Computed values

crystal; case; theory; remark; breaking Sc-Cl bond distance at the TS [Å]; imaginary frequency of the transition state (magnitude, rigid slab) [cm^-1]; zero-point vibrational energy correction to the forward reaction barrier [eV]
the reaction ScCl3* → ScCl2* + Cl* on Al/Sc-terminated Al3Sc(111) precovered with 16.4 Al per nm²; 1.16 nm² cell; rev-vdW-DF2; "the barrier may be too high, as the path starts above the reactants' lowest state; the surface itself rearranges; the layer rearranges into a lower form than its reference"; 4.72; 25; -0.01